Relaxed structures from a DFT study of SiI3 adsorbed on Ni/Si-terminated NiSi(010) (axes b < a < c)

They can include metastable forms and reference structures, such as a clean host or a free molecule. Learned potentials proposed many of the starting structures, and made any amorphous part.

A slab (I3Ni40Si41), relaxed in rev-vdW-DF2 with the first 32 atoms held:
84
Lattice="11.2008 0 0 -5.6004 10.3126 0 0 0 22.5" pbc="T T F"
Ni 1.742 0.04 6
Ni 7.342 0.04 6
Si -0.473 0.931 6
Si 5.128 0.931 6
Ni 1.058 2.618 6
Ni 6.659 2.618 6
Si 3.273 3.509 6
Si 8.873 3.509 6
Ni 1.742 5.196 6
Ni 7.343 5.196 6
Si -0.473 6.087 6
Si 5.128 6.087 6
Ni 1.058 7.774 6
Ni 6.659 7.774 6
Si -2.328 8.666 6
Si 3.273 8.666 6
Si 2.328 1.647 7.682
Si 7.928 1.647 7.682
Ni -1.058 2.538 7.682
Ni 4.542 2.538 7.682
Si 0.473 4.225 7.682
Si 6.073 4.225 7.682
Ni -1.742 5.117 7.682
Ni 3.858 5.117 7.682
Si -3.273 6.803 7.682
Si 2.328 6.803 7.682
Ni -1.058 7.695 7.682
Ni 4.542 7.695 7.682
Si 0.473 9.382 7.682
Si 6.073 9.382 7.682
Ni -1.742 10.273 7.682
Ni 3.858 10.273 7.682
Si -0.418 0.931 9.295
Ni 1.081 2.622 9.338
Ni 6.627 2.627 9.33
Si 8.827 3.523 9.307
Si -0.446 6.094 9.326
Si -2.325 8.684 9.344
Si 3.22 8.665 9.316
Ni 1.766 0.048 9.353
Ni 7.307 0.062 9.384
Si 5.107 0.927 9.367
Si 3.283 3.491 9.37
Ni 1.765 5.205 9.39
Ni 7.336 5.212 9.364
Si 5.144 6.086 9.355
Ni 1.048 7.794 9.352
Ni 6.669 7.801 9.414
Ni -1.075 2.537 10.904
Ni 3.843 10.311 10.881
Si 7.912 1.712 11.027
Si 0.479 4.157 10.996
Ni -1.712 5.107 10.98
Ni 3.873 5.115 11.043
Si -3.231 6.782 11.048
Ni -1.065 7.698 10.997
Ni 4.52 7.735 10.97
Si 2.282 1.564 11.095
Ni 4.512 2.486 11.096
Si 6.07 4.152 11.056
Si 2.344 6.846 11.066
Si 0.475 9.376 11.1
Si 6.031 9.466 11.051
Ni -1.71 10.259 11.099
Ni 7.436 0.116 12.528
Ni 1.739 5.215 12.512
Ni 7.378 5.201 12.547
Si -0.339 6.034 12.534
Ni 6.616 7.816 12.489
Ni 0.985 2.628 12.612
Si 3.145 3.501 12.605
Si 5.232 6.084 12.582
Si -2.505 8.702 12.614
Si 3.263 8.693 12.65
Si 5.262 0.933 12.746
Si 10.581 0.925 12.654
Ni 6.777 2.694 12.72
Si 8.938 3.482 12.657
Ni 1.084 7.829 12.68
Ni 1.565 0.096 12.768
I -0.883 8.125 14.74
I 5.617 3.567 14.937
Si 4.909 0.847 15.123
I 2.217 0.982 15.136

A slab (I3Ni40Si41), relaxed in rev-vdW-DF2 with the first 32 atoms held:
84
Lattice="11.2008 0 0 -5.6004 10.3126 0 0 0 22.5" pbc="T T F"
Ni 1.742 0.04 6
Ni 7.342 0.04 6
Si -0.473 0.931 6
Si 5.128 0.931 6
Ni 1.058 2.618 6
Ni 6.659 2.618 6
Si 3.273 3.509 6
Si 8.873 3.509 6
Ni 1.742 5.196 6
Ni 7.343 5.196 6
Si -0.473 6.087 6
Si 5.128 6.087 6
Ni 1.058 7.774 6
Ni 6.659 7.774 6
Si -2.328 8.666 6
Si 3.273 8.666 6
Si 2.328 1.647 7.682
Si 7.928 1.647 7.682
Ni -1.058 2.538 7.682
Ni 4.542 2.538 7.682
Si 0.473 4.225 7.682
Si 6.073 4.225 7.682
Ni -1.742 5.117 7.682
Ni 3.858 5.117 7.682
Si -3.273 6.803 7.682
Si 2.328 6.803 7.682
Ni -1.058 7.695 7.682
Ni 4.542 7.695 7.682
Si 0.473 9.382 7.682
Si 6.073 9.382 7.682
Ni -1.742 10.273 7.682
Ni 3.858 10.273 7.682
Si -0.416 0.932 9.313
Si 5.129 0.95 9.342
Si 8.821 3.51 9.295
Ni 1.774 5.202 9.331
Ni 7.323 5.198 9.337
Si -0.429 6.105 9.309
Si -2.351 8.67 9.328
Ni 1.755 0.057 9.353
Ni 7.334 0.061 9.413
Ni 1.097 2.644 9.383
Ni 6.636 2.63 9.351
Si 3.297 3.506 9.368
Si 5.121 6.07 9.369
Ni 1.065 7.793 9.361
Ni 6.639 7.787 9.393
Si 3.257 8.663 9.355
Ni -1.042 2.573 10.877
Ni -1.728 5.119 10.909
Ni 9.482 0.004 10.965
Si 7.97 1.733 11.05
Si 0.484 4.291 11.025
Si -3.287 6.73 11.004
Ni -1.092 7.682 10.988
Ni 4.527 7.691 11.042
Si 0.43 9.355 11.044
Ni -1.733 10.276 10.994
Si 2.326 1.643 11.103
Ni 4.512 2.522 11.099
Si 6.119 4.142 11.093
Ni 3.889 5.07 11.091
Si 2.329 6.736 11.054
Si 6.054 9.425 11.064
Ni 7.383 0.078 12.484
Ni 0.963 2.699 12.529
Ni 6.654 7.795 12.515
Si -2.471 8.617 12.532
Si -0.47 0.965 12.647
Si 5.303 0.965 12.613
Ni 7.412 5.196 12.621
Si 5.253 6.076 12.603
Ni 1.026 7.785 12.555
Si 3.173 8.663 12.586
Ni 1.71 0.094 12.677
Si 3.142 3.517 12.741
Si 9.024 3.496 12.66
Ni 1.622 5.274 12.713
Si -0.535 6.06 12.656
Ni 6.833 2.673 12.768
I 3.699 0.394 14.744
I 2.755 6.154 14.938
Si 3.484 3.433 15.119
I 6.178 3.557 15.134

A slab (I3Ni40Si41), relaxed in rev-vdW-DF2 with the first 32 atoms held:
84
Lattice="11.2008 0 0 -5.6004 10.3126 0 0 0 22.5" pbc="T T F"
Ni 1.742 0.04 6
Ni 7.342 0.04 6
Si -0.473 0.931 6
Si 5.128 0.931 6
Ni 1.058 2.618 6
Ni 6.659 2.618 6
Si 3.273 3.509 6
Si 8.873 3.509 6
Ni 1.742 5.196 6
Ni 7.343 5.196 6
Si -0.473 6.087 6
Si 5.128 6.087 6
Ni 1.058 7.774 6
Ni 6.659 7.774 6
Si -2.328 8.666 6
Si 3.273 8.666 6
Si 2.328 1.647 7.682
Si 7.928 1.647 7.682
Ni -1.058 2.538 7.682
Ni 4.542 2.538 7.682
Si 0.473 4.225 7.682
Si 6.073 4.225 7.682
Ni -1.742 5.117 7.682
Ni 3.858 5.117 7.682
Si -3.273 6.803 7.682
Si 2.328 6.803 7.682
Ni -1.058 7.695 7.682
Ni 4.542 7.695 7.682
Si 0.473 9.382 7.682
Si 6.073 9.382 7.682
Ni -1.742 10.273 7.682
Ni 3.858 10.273 7.682
Ni 1.753 0.043 9.344
Si -0.461 0.947 9.341
Ni 6.636 2.624 9.344
Si 8.832 3.468 9.32
Si -0.404 6.132 9.289
Si -2.322 8.682 9.344
Si 3.253 8.676 9.339
Ni 7.325 0.053 9.369
Si 5.123 0.93 9.373
Ni 1.085 2.62 9.387
Si 3.301 3.513 9.372
Ni 1.775 5.205 9.363
Ni 7.329 5.189 9.35
Si 5.125 6.081 9.362
Ni 1.07 7.82 9.372
Ni 6.648 7.791 9.376
Ni -1.734 5.135 10.814
Si 2.358 1.593 11.048
Si 7.931 1.666 11.035
Ni -1.088 2.53 11.031
Si 0.445 4.206 10.986
Si -3.24 6.803 10.966
Ni -1.069 7.696 11.028
Ni 4.508 7.702 11.015
Si 6.032 9.415 11.017
Ni 3.844 10.279 10.992
Ni 4.551 2.546 11.099
Si 6.11 4.176 11.083
Ni 3.892 5.117 11.088
Si 2.318 6.795 11.069
Si 0.5 9.389 11.139
Ni -1.708 10.251 11.061
Ni 1.06 2.632 12.516
Ni 1.663 5.212 12.544
Ni 7.402 5.277 12.532
Ni 6.655 7.811 12.48
Si -0.411 0.893 12.626
Si -0.486 5.956 12.592
Si 5.243 6.093 12.648
Si -2.452 8.6 12.644
Si 3.156 8.627 12.633
Ni 1.721 0.055 12.674
Ni 7.408 0.121 12.694
Si 5.27 1.004 12.665
Ni 6.828 2.706 12.707
Si 3.177 3.547 12.678
Si 8.98 3.68 12.659
Ni 1.018 7.746 12.666
Si 3.419 0.559 14.07
I 7.628 1.495 14.922
I -0.875 8.417 14.853
I 3.903 3.892 15.125

A slab (I3Ni40Si41), relaxed in rev-vdW-DF2 with the first 32 atoms held:
84
Lattice="11.2008 0 0 -5.6004 10.3126 0 0 0 22.5" pbc="T T F"
Ni 1.742 0.04 6
Ni 7.342 0.04 6
Si -0.473 0.931 6
Si 5.128 0.931 6
Ni 1.058 2.618 6
Ni 6.659 2.618 6
Si 3.273 3.509 6
Si 8.873 3.509 6
Ni 1.742 5.196 6
Ni 7.343 5.196 6
Si -0.473 6.087 6
Si 5.128 6.087 6
Ni 1.058 7.774 6
Ni 6.659 7.774 6
Si -2.328 8.666 6
Si 3.273 8.666 6
Si 2.328 1.647 7.682
Si 7.928 1.647 7.682
Ni -1.058 2.538 7.682
Ni 4.542 2.538 7.682
Si 0.473 4.225 7.682
Si 6.073 4.225 7.682
Ni -1.742 5.117 7.682
Ni 3.858 5.117 7.682
Si -3.273 6.803 7.682
Si 2.328 6.803 7.682
Ni -1.058 7.695 7.682
Ni 4.542 7.695 7.682
Si 0.473 9.382 7.682
Si 6.073 9.382 7.682
Ni -1.742 10.273 7.682
Ni 3.858 10.273 7.682
Si -0.438 0.923 9.338
Si 8.822 3.513 9.317
Si -0.445 6.102 9.314
Ni 1.065 7.79 9.335
Si -2.347 8.683 9.333
Si 3.265 8.674 9.343
Ni 1.75 0.052 9.353
Ni 7.343 0.058 9.367
Si 5.126 0.941 9.359
Ni 1.085 2.627 9.394
Ni 6.639 2.63 9.358
Si 3.287 3.511 9.36
Ni 1.764 5.203 9.357
Ni 7.325 5.204 9.363
Si 5.131 6.075 9.367
Ni 6.645 7.795 9.36
Ni -1.083 2.549 10.925
Ni -1.744 5.145 10.948
Si 0.416 4.272 10.991
Si -3.288 6.801 11.015
Si 2.35 6.798 11.03
Ni -1.085 7.692 10.972
Ni 4.541 7.703 11.017
Si 0.487 9.331 11.021
Ni -1.72 10.259 11.049
Ni 3.877 10.281 10.995
Si 2.324 1.589 11.099
Si 7.932 1.68 11.073
Ni 4.525 2.533 11.07
Si 6.103 4.166 11.102
Ni 3.897 5.114 11.088
Si 6.084 9.408 11.084
Ni 7.401 0.027 12.543
Si 5.33 0.899 12.547
Ni 0.958 2.688 12.485
Si 3.101 3.536 12.609
Si 8.93 3.526 12.643
Ni 7.393 5.238 12.58
Ni 1.645 5.27 12.562
Ni 1.056 7.779 12.571
Ni 6.663 7.805 12.588
Si -2.417 8.606 12.623
Ni 1.704 0.081 12.738
Si -0.469 0.936 12.656
Si -0.497 6.09 12.687
Si 5.222 6.089 12.676
Si 3.219 8.591 12.686
Ni 6.768 2.66 12.776
Si 3.674 3.114 14.833
I 2.874 0.718 15.261
I 6.173 3.148 15.367
I 2.513 4.641 16.397

A slab (I3Ni40Si41), relaxed in rev-vdW-DF2 with the first 32 atoms held:
84
Lattice="11.2008 0 0 -5.6004 10.3126 0 0 0 22.5" pbc="T T F"
Ni 1.742 0.04 6
Ni 7.342 0.04 6
Si -0.473 0.931 6
Si 5.128 0.931 6
Ni 1.058 2.618 6
Ni 6.659 2.618 6
Si 3.273 3.509 6
Si 8.873 3.509 6
Ni 1.742 5.196 6
Ni 7.343 5.196 6
Si -0.473 6.087 6
Si 5.128 6.087 6
Ni 1.058 7.774 6
Ni 6.659 7.774 6
Si -2.328 8.666 6
Si 3.273 8.666 6
Si 2.328 1.647 7.682
Si 7.928 1.647 7.682
Ni -1.058 2.538 7.682
Ni 4.542 2.538 7.682
Si 0.473 4.225 7.682
Si 6.073 4.225 7.682
Ni -1.742 5.117 7.682
Ni 3.858 5.117 7.682
Si -3.273 6.803 7.682
Si 2.328 6.803 7.682
Ni -1.058 7.695 7.682
Ni 4.542 7.695 7.682
Si 0.473 9.382 7.682
Si 6.073 9.382 7.682
Ni -1.742 10.273 7.682
Ni 3.858 10.273 7.682
Ni 7.337 0.051 9.337
Si -0.451 0.949 9.332
Si 5.137 0.939 9.343
Si 3.239 3.5 9.336
Si 5.184 6.09 9.313
Si 3.247 8.68 9.312
Ni 1.76 0.057 9.359
Ni 1.051 2.633 9.353
Ni 6.662 2.64 9.37
Si 8.877 3.517 9.359
Ni 1.717 5.202 9.394
Ni 7.366 5.205 9.359
Si -0.485 6.092 9.36
Ni 1.037 7.787 9.355
Ni 6.68 7.787 9.361
Si -2.326 8.652 9.37
Ni 3.883 5.13 10.918
Ni 4.545 7.718 10.94
Si 7.913 1.594 11.024
Ni -1.082 2.524 11.049
Ni 4.524 2.544 10.993
Si 2.383 6.85 10.989
Si 0.448 9.374 11.032
Si 6.085 9.38 11.009
Ni -1.74 10.284 11.018
Ni 3.885 10.271 10.969
Si 2.317 1.675 11.085
Si 0.477 4.165 11.098
Si 6.064 4.261 11.072
Ni -1.723 5.114 11.07
Si -3.306 6.745 11.105
Ni -1.097 7.688 11.095
Ni 6.598 2.608 12.54
Si 8.665 3.481 12.544
Ni 1.847 5.261 12.481
Ni 7.348 0.037 12.573
Ni 1.734 0.07 12.583
Si -0.384 0.877 12.616
Si -0.295 6.112 12.606
Si 5.055 6.108 12.646
Ni 1.158 7.848 12.564
Ni 6.598 7.82 12.577
Si 5.181 0.86 12.684
Ni 1.096 2.664 12.739
Si 3.272 3.51 12.661
Si -2.43 8.665 12.678
Si 3.306 8.659 12.689
Ni 7.221 5.238 12.775
Si -0.871 5.695 14.829
I -0.083 3.293 15.259
I 7.829 5.753 15.352
I 0.298 7.224 16.387
